DFT results

r2SCAN+rVV10 with HSE06 band edges predicts that orthorhombic MgGeN₂(010) with a rutile IrO₂(100) overlayer (remark: this method failed a lab check: a barrier's change between two metals on one substrate) has an electron barrier height of 2.43 eV and a hole barrier height of 1.74 eV.

r2SCAN+rVV10 with HSE06 band edges gives R-3c Al2O3(0001) on P41212 SiO2(101), fit 2 a VBM of Al₂O₃ relative to SiO₂ of 0.907 eV and a CBM of Al₂O₃ relative to SiO₂ of 1.55 eV.

r²SCAN gives Pa₂HfSiN₂(10-10) surface (No. 194) a surface energy γ of 1.48 J m⁻².

r2SCAN+rVV10 gives fcc Pt(110)/2H-AgAlO₂(10-10) (remark: this method failed a lab check: work of separation) a work of separation per unit area of 1.56 J m⁻².

r2SCAN+rVV10 predicts that Nb(110) on ZrO2(001) (tetragonal zirconia structure) has an interlayer distance at the interface of 1.40 Å.

r2SCAN+rVV10 with HSE06 band edges predicts that a cubic YN(100)/cubic CaO(100) stack has a VBM of YN relative to CaO of 2.61 eV and a CBM of YN relative to CaO of -1.64 eV.

r²SCAN predicts that the (21-30) surface of Hf6PtSb2 (P-62m) has a surface energy γ of 1.83 J m⁻².

r2SCAN+rVV10 with HSE06 band edges predicts that P21/c La2SiO5(010) on F-43m NbFeSb(110) has a VBM of La₂SiO₅ relative to NbFeSb of -3.45 eV and a CBM of La₂SiO₅ relative to NbFeSb of 1.53 eV.

In experiments on BeAl2O4 (Pnma), the band gap is 9.0 eV (approximate value). HSE06 predicts that olivine-type beryllium aluminate has a calculated energy band gap of 8.33 eV.

r²SCAN gives Ti₂AlN on a ZnS(110) substrate an interfacial energy γ of -0.894 J m⁻².

r2SCAN+rVV10 gives cubic GaP(110)/cubic SrTiO₃(110), fit 3 a work of separation per unit area of 0.730 J m⁻², a shortest interatomic distance across the interface of 1.62 Å and an interface dipole of 0.293 eV.

r2SCAN+rVV10 gives cubic BaO(100)/tetragonal SrS₂(112), fit 3 a work of separation per unit area of 0.625 J m⁻², a shortest interatomic distance across the interface of 2.45 Å and an interface dipole of -1.61 eV.

r²SCAN predicts that Ta₂VCr₃ (No. 194) has a heat of formation of 0.00 eV atom⁻¹.

r2SCAN+rVV10 predicts that zircon-type CaCrO₄(110)/4H SiC(10-10) has a work of separation per unit area of 1.93 J m⁻², a shortest interatomic distance across the interface of 1.57 Å and an interface dipole of 0.0672 eV.

a dielectric-dependent hybrid with spin–orbit coupling gives β-Al0.25In0.5Ga1.25O3/β-Al1.5In0.25Ga0.25O3 on β-Ga2O3(010) a CBM of β-Al₁.₅In₀.₂₅Ga₀.₂₅O₃ relative to β-Al₀.₂₅In₀.₅Ga₁.₂₅O₃ of 1.30 eV, a calculated energy gap of β-Al₀.₂₅In₀.₅Ga₁.₂₅O₃ of 4.58 eV and a calculated energy gap of β-Al₁.₅In₀.₂₅Ga₀.₂₅O₃ of 6.18 eV.

r2SCAN+rVV10 gives hexagonal MoN(11-20)/hexagonal HfB₂(11-20) a work of separation per unit area of 3.78 J m⁻², a shortest interatomic distance across the interface of 1.51 Å and a contact potential difference of -0.266 eV.

r2SCAN+rVV10 gives rhombohedral InF₃(01-12)/cubic AlAs(110) a work of separation per unit area of 1.26 J m⁻², a shortest interatomic distance across the interface of 1.74 Å and an interface dipole of -0.0979 eV.

r2SCAN+rVV10 gives trigonal TiTe₂(0001)/α-Mg₃Sb₂(0001) a shortest interatomic distance across the interface of 2.88 Å and an interface dipole of 1.26 eV.

r²SCAN predicts that AgTi₂NbTe₆(301) surface (No. 12) has an E_vac − E_F of 4.94 eV.

r2SCAN+rVV10 with HSE06 band edges gives monolayer GaS on ZrN(100) (remark: the sheet didn't stay whole; this method failed a lab check: a barrier's change between two contacts, against spectra) an electron barrier height of 0.576 eV and a hole barrier height of 2.70 eV.

r2SCAN+rVV10 gives cubic CaO(100)/rhombohedral SrCN₂(11-20) a work of separation per unit area of 0.676 J m⁻², a shortest interatomic distance across the interface of 2.49 Å and an interface dipole of 0.000297 eV.

r²SCAN predicts that BeZnGa₄SnGeP₈ (No. 31) has a calculated smallest direct band-gap energy E_g,dir of 1.23 eV.

r²SCAN gives Sc₆In₂O (No. 164) a bulk modulus of 81 GPa.

HSE06 with spin–orbit coupling predicts that a Ga₀.₅₆₂₅In₀.₄₃₇₅As/InP heterostructure, strained to In₀.₃₇₅Al₀.₆₂₅As (001) has a CBM of InP relative to Ga0.5625In0.4375As of 0.272 eV, a VBM of Ga0.5625In0.4375As relative to InP of 0.416 eV, a calculated energy gap of Ga0.5625In0.4375As of 0.719 eV and a calculated energy gap of InP of 1.41 eV.

r2SCAN+rVV10 with HSE06 band edges predicts that rock-salt LiF(100) with an antiperovskite Ti₃AlN(100) overlayer (remark: this method failed a lab check: a barrier's change between two metals on one substrate) has an electron barrier height of 4.26 eV and a hole barrier height of 7.58 eV.

r2SCAN+rVV10 with HSE06 band edges predicts that a tetragonal MgF₂(110)/olivine-type Ca₂GeO₄(101) stack, fit 2 has a VBM of MgF₂ relative to Ca₂GeO₄ of -4.06 eV and a CBM of MgF₂ relative to Ca₂GeO₄ of 0.120 eV.

r2SCAN+rVV10 gives anti-ThCr2Si2-type Gd₂BiO₂(001)/cubic CaO(100) (remark: this method failed a lab check: work of separation) a work of separation per unit area of 0.352 J m⁻².

r²SCAN gives V₂Be₃Si (No. 194) a bulk modulus of 186 GPa.

r2SCAN+rVV10 predicts that cubic SrO(100)/rhombohedral RbLaO₂(10-14) has a work of separation per unit area of 0.368 J m⁻², a shortest interatomic distance across the interface of 2.75 Å and an interface dipole of 0.345 eV.

r2SCAN+rVV10 gives β-Mo₂N(001)/hexagonal AlN(10-10) (remark: this method failed a lab check: work of separation) a work of separation per unit area of 2.47 J m⁻².

r²SCAN gives a-SiO₂/(W,Ta)O_x/a-HfO₂ (W:Ta = 75:25 in the interlayer) (remark: a learned potential made the glass) a change in threshold voltage of -0.167 V, an increase in stack thickness of 4.13 Å and an excess energy per cation over the crystalline oxide of 0.168 eV.

r2SCAN+rVV10 gives cubic CaS(100)/cubic PtP₂(100) a work of separation per unit area of 0.800 J m⁻², a shortest interatomic distance across the interface of 2.83 Å and an interface dipole of -1.16 eV.